r2SCAN+rVV10 gives HfCl4 adsorption on Si(100)-2×1 with a single Br on each atom of every dimer (molecularly adsorbed at 0.85 per nm²) a min. nonbonded d(Hf···Br), Hf in adsorbate, Br in surface of 3.80 Å and a largest change in d(Hf–Cl) from the free to the adsorbed molecule of 0.011 Å.